DFT results

crystal & space group & case & method & remark & result \\
\hline
reaction Ru(PhEt)(chd)(g) → Ru(s) + PhEt(g) + chd(g) & - & PhEt: ethylbenzene, chd: 1,3-cyclohexadiene & optB88-vdW//rev-vdW-DF2 & this method missed its lab check, putting depositions too far uphill & reaction energy (electronic) -0.88 eV; free energy change of the reaction at 200 °C, 1 bar of each gas -1.83 eV; free energy change of the reaction at 300 °C, 1 bar of each gas -2.02 eV; free energy change of the reaction at 400 °C, 1 bar of each gas -2.20 eV \\
Bi-doped ZnO (P63mc, 1.39% of Zn sites substituted, 5.9×10²⁰ cm⁻³) & - & neutral dopants on a regular lattice, r2SCAN cell of the dopant-free crystal, SOC off & LAK on r2SCAN geometries & the same calculation in HSE06 missed its lab check & rigid-band optical mass m*$_{opt}$ along c of the undoped crystal at matched electron density 0.389 m_0; in-plane (⊥ c) electron optical mass for the rigid-band host at equal carrier concentration 0.403 m_0 \\
reaction Ru(C6H6)* → Ru(cyclo[CCHCHCHCHCH])* + H* on Al/Ru-terminated RuAl(110) & - & - & rev-vdW-DF2 & - & d(C–H) at the transition state for the bond being cleaved 1.62 Å; abs(ν$_{imag}$) at the TS, rigid slab 762 1/cm; net Bader charge of the adsorbate at the transition state -1.05 e; change in forward activation energy on including zero-point energy -0.25 eV \\
bare Ir(111) & - & C atom (in C6H18N3Ti; bonded to 3 H and N; one of 6 alike) of the adsorbed product of the step Ti(NMe2)4 → Ti(NMe2)3* + NMe2*, coverage 0.98 per nm² & RPBE ΔSCF on r2SCAN+rVV10 geometries & not checked against measurements; the product may have lower forms & core-level C 1s binding-energy shift (relative to C bonded to 3 H and N in gaseous Ti(NMe2)4, a mean over 8 such atoms, after adding the adsorbate-free surface's work function) -0.12 eV \\
m-hafnium oxide & - & Bi substitutional on Hf (Bi$_{Hf}$), charge 0, spin 1/2, about C1 symmetry, nucleus: Bi with 7 O at 2.12 to 2.41 Å, part of the defect and with the most spin & DD-PBE0 on HSE06 geometries & this charge is never the stable one; the isotropic part lacks core polarization & ²⁰⁹Bi isotropic hyperfine coupling constant A$_{iso}$ 29749 MHz; b for ²⁰⁹Bi (A∥ = a + 2b) 26.0 MHz \\
clean Rh(111) surface & - & surface Rh atom (bonded to 9 Rh, and to Ta of the adsorbate; 0.1 Å above the adsorbate-free surface's top heavy atom) beside the adsorbed product of the step TaCl5 → TaCl4* + Cl*, surface coverage 1.01 nm⁻² & r2SCAN ΔSCF on r2SCAN+rVV10 geometries & its lab check passed, but had no case like this; the product may have lower forms & Rh 3d5/2 core-level binding energy (CLBE, Fermi-level reference, aligned to one measured peak) 307.39 eV; XPS chemical shift of Rh 3d5/2 from the substrate component 0.17 eV; Rh 3d5/2 core-level shift excluding final-state screening, relative to the same line of the substrate -0.21 eV; Rh 3d5/2 final-state shift vs. the substrate line 0.38 eV \\
ordered Hf$_{0.5}$Zr$_{0.5}$O$_{2}$ & Pc & Hf vacancy defect neighboring a W substitutional on Hf (Vac$_{Hf}$–W$_{Hf}$), polar orthorhombic phase, Hf and Zr in alternate (001) planes, charge -1, spin 1/2, about C1 symmetry, nucleus: Hf with 7 O at 2.02 to 2.29 Å, 3.26 Å from the atom with the most spin & r2SCAN on HSE06 geometries & this charge is never the stable one & N↑ − N↓ in the atom's Voronoi cell -0.002 electrons \\
α-quartz SiO2(0001) with 9.7 F per nm² & - & etch step (*O)2SiF2 + H(g) → (*O)SiHF2 + *O• (H• breaking the Si-O back bond, from the Si side), 1.44 nm² cell & r2SCAN+rVV10 & - & vibrational zero-point correction to ΔE‡ with respect to the pre-reaction adsorption complex 0.10 eV; ZPE correction to the transition-state energy relative to the separated reactants 0.14 eV; zero-point energy correction to the adsorption energy prior to reaction 0.03 eV; zero-point vibrational energy (ZPVE) contribution to the reaction energy from isolated reactants to product 0.17 eV \\
Ge–O bond cleavage in Ge(OH)-OGeOH (a cluster model of GeO) by HF in aqueous solution & - & plus 3 explicit H2O, etchant conc. 1 M, proceeding associatively & LC-ωPBE-D3(BJ)/SMD//B3LYP-D4 & this method missed its lab check; the change with temperature is unreliable; rough, as its top isn't a saddle & log10 of the Eyring rate constant per bond (s⁻¹) at 80 °C and 1 M etchant 7.7 \\
the reaction Mo(CH2CHCH2)Cp(CO)2* → Mo(CH2CHCH2)Cp(CO)* + CO* on Mo(321) precovered with 10.8 H per nm² & - & 1.67 nm² cell & rev-vdW-DF2 & the saddle has no imaginary mode on a rigid slab & d(Mo–C) at the transition state for the bond being cleaved 2.44 Å; net Bader charge of the adsorbate at the transition state -2.21 e; change in forward activation energy on including zero-point energy 0.06 eV \\
Ge–Sn bond oxidation by peracetic acid in water (GeH$_{2}$(OH)–SnH$_{3}$ cluster model of GeSn) & - & 3 extra explicit waters, c(etchant) = 1 mol/L, oxidation in one step & ωB97M-V/C-PCM//B3LYP-D4 & this method missed its lab check; the change with temperature is unreliable & log10 of the Eyring rate constant per bond (s⁻¹) at 80 °C and 1 M etchant -6.8 \\
diamond(111) that is otherwise H-covered & - & reaction SiH3* → SiH2* + H* (decomposition of an adsorbed fragment; the group's H moves to a surface C atom that is two bonds from its site) at two neighbouring top atoms (C-SiH3 and bare C), slab area 0.88 nm² per cell & HSE06-D3(BJ)//r2SCAN+rVV10 & its k-points omit Γ, so the gap may be too wide & theoretical electronic gap of the thin slab model with its surface states prior to the reaction step 2.97 eV; pre-reaction HOMO level of the slab relative to E$_{vac}$ -4.69 eV; slab LUMO energy relative to vacuum before the reaction step -1.72 eV; theoretical energy gap of the thin slab including surface states at the reaction's saddle point 2.11 eV; theoretical electronic gap of the thin slab model with its surface states after reaction and before any product desorbs 2.32 eV \\
non-crystalline In–Ga–Zn oxide with [In]:[Ga]:[Zn] = 1:2:1 & - & O atom (bonded to 2 Ga and 1 Zn; 2.79 Å from the defect) at interstitial H (charge +1; as a hydroxyl; nearest metals Zn at 2.4 Å, Ga at 2.5 Å, In at 2.7 Å, Zn at 2.8 Å and Zn at 2.9 Å) & DFT (r2SCAN) & such values missed their lab check; a learned potential made the glass & oxygen-17 quadrupolar coupling C_Q 4.34 MHz; asymmetry parameter η of the electric field gradient tensor 0.89 \\
Si(100)-p(2×2) (clean, buckled dimers) & - & surface Si atom (bonded to 3 Si, and to O of the adsorbate; 0.4 Å below the adsorbate-free surface's top heavy atom; one of 2 alike) beside intact adsorbed MoO2Cl2, surface coverage 0.85 nm⁻² & r2SCAN on r2SCAN+rVV10 geometries & at best metastable, as a reacted form is lower & Si Bader charge (ground state) 0.58 e; Bader charge on Si in the core-hole state, including the charge of the hole -0.28 e; range of initial-state Si 2p3/2 core-level shifts among like atoms (max − min) 0.21 eV \\
platinum dialuminide & Fm$\bar{3}$m & Cu diffusion via vacancies, occupying the Al lattice site, associated with a missing Al atom & optB86b-vdW on r2SCAN geometries & the same calculation in r2SCAN missed its lab check & diffusion activation energy at constant vacancy concentration 0.86 eV \\
diamond-cubic germanium & Fd$\bar{3}$m & S at a substitutional site neighboring Al at a substitutional site (S$_{Ge}$–Al$_{Ge}$), at the measured lattice, charge 0, spin 1/2, about C3v symmetry, nucleus: Ge with 4 Ge at 2.45 Å, 3.92 Å from the atom with the most spin, mean of 6 alike & hybrid DFT (HSE06) & the cell is far too small for this state; sensitive to the k-mesh; rough, as it's sensitive to the k-mesh; the isotropic part lacks core polarization & ⁷³Ge Fermi contact hyperfine interaction -19.1 MHz; anisotropic ⁷³Ge hyperfine coupling constant b (A∥ = a + 2b) -0.53 MHz \\